First-principles data

a-SiO2 surface, OH coverage 4.1 nm⁻², reaction O-H* + SiMe3(NMe2) → O-SiMe3* + HNMe2 (first ligand exchange), 1.45 nm² surface cell | r2SCAN+rVV10 (remark: one patch of a glass that a learned potential made; the saddle covers only a later part of the step) | transition-state interatomic distance of the H–N bond made in the reaction 1.02 angstrom | transition-state interatomic distance of the Si–O bond made in the reaction 1.93 angstrom | d(O–H) at the TS (bond cleaved) 2.16 angstrom | d(Si–N) at the TS (bond cleaved) 2.10 angstrom | lower limit of the transition-state imaginary frequency 81 cm⁻¹
hydroxylated monoclinic HfO2(-111) with 2.3 terminal and 2.3 bridging OH/nm², reaction O-H* + O-Hf(NEt2)3* → (O)2Hf(NEt2)2* + HNEt2 (later ligand exchange; following O-H* + Hf(NEt2)4 → O-Hf(NEt2)3* + HNEt2; the grafted Hf is bonded to two O of the surface), 1.31 nm² surface cell | r2SCAN+rVV10 | transition-state interatomic distance of the H–N bond made in the reaction 1.37 angstrom | d(O–H) at the TS (bond cleaved) 1.21 angstrom | R(Hf-N) in the transition-state geometry, shorter of the two bonds broken 2.20 angstrom | transition-state interatomic distance of the Hf–N bond broken in the reaction, larger of two values 3.67 angstrom | lower limit of the transition-state imaginary frequency 1004 cm⁻¹
a-InGaZnO4 surface, OH coverage 6.9 nm⁻², reaction O-H* + Ti(NMe2)4 → O-Ti(NMe2)3* + HNMe2 (first ligand exchange), 1.16 nm² surface cell | r2SCAN+rVV10 (remark: one patch of a glass that a learned potential made; other bonds change too) | transition-state interatomic distance of the H–N bond made in the reaction 1.49 angstrom | transition-state interatomic distance of the Ti–O bond made in the reaction 2.91 angstrom | d(O–H) at the TS (bond cleaved) 1.09 angstrom | d(Ti–N) at the TS (bond cleaved) 2.07 angstrom | lower limit of the transition-state imaginary frequency 114 cm⁻¹
pristine TiN(100), reaction HCOOH → O2CH* + H* (by O-H scission, with the H going to the surface's N), 1.16 nm² supercell | r2SCAN+rVV10 | dTS(H–N) of the bond formed in the reaction 1.43 angstrom | dTS(O–H) of the bond cleaved in the reaction 1.12 angstrom | TS imaginary frequency (lower bound) 138 cm⁻¹ | ZPE(TS) − ZPE(separated reactants) -0.07 eV
a-Si3N4 with 4.3 NH2/nm² and 4.3 NH/nm², reaction N-H* + Zr(NMe2)4 → N-Zr(NMe2)3* + HNMe2 (Zr(NMe2)4 = tetrakis(dimethylamido)zirconium), 1.16 nm² supercell | r2SCAN+rVV10 (remark: crowded by its periodic images; one patch of a glass that a learned potential made; the slab has a lower form) | dTS(H–N) of the bond formed in the reaction 1.29 angstrom | dTS(Zr–N) of the bond formed in the reaction 2.60 angstrom | dTS(N–H) of the bond cleaved in the reaction 1.30 angstrom | dTS(Zr–N) of the bond cleaved in the reaction 2.36 angstrom | TS imaginary frequency (lower bound) 928 cm⁻¹ | ZPE(TS) − ZPE(separated reactants) 0.06 eV
GaN(0001), with OH on three in four of the top Ga atoms and H2O on the rest, reaction O-H* + SiMe3(NMe2) → O-SiMe3* + HNMe2 (first ligand exchange), 1.05 nm² surface cell | r2SCAN+rVV10 (remark: the polar slab has an unscreened field) | transition-state interatomic distance of the H–N bond made in the reaction 1.02 angstrom | transition-state interatomic distance of the Si–O bond made in the reaction 2.06 angstrom | d(O–H) at the TS (bond cleaved) 2.24 angstrom | d(Si–N) at the TS (bond cleaved) 1.93 angstrom | lower limit of the transition-state imaginary frequency 68 cm⁻¹
Si(111), with one H on each top Si atom, reaction Si-H* + SiMe3(NMe2) → Si-SiMe3* + HNMe2 (ligand exchange on a hydrogen-ended surface), 1.15 nm² cell | r2SCAN+rVV10 | transition-state interatomic distance of the H–N bond made in the reaction 1.02 angstrom | transition-state interatomic distance of the Si–Si bond made in the reaction 2.67 angstrom | d(Si–H) at the TS (bond cleaved) 2.73 angstrom | d(Si–N) at the TS (bond cleaved) 2.19 angstrom | lower limit of the transition-state imaginary frequency 57 cm⁻¹